First-principles data

We ran HSE06 hybrid DFT on Ba₂CdTi₂O₇ (P-42₁m, No. 113) and found that its net magnetization is 0.00 μB per atom. We ran r²SCAN+U on LiFeSb2O7 (Pnna) and found that its formation enthalpy is -1.79 eV atom⁻¹. We ran r2SCAN meta-GGA on the (100) surface of NaLi5Cu4Be5Sn4SiS20 (I-4) and found that its valence band maximum below the vacuum level is 5.56 eV. When Cr22ReO68(PO4) (Pm) is calculated with HSE06 hybrid DFT, the calculated band gap is 1.03 eV.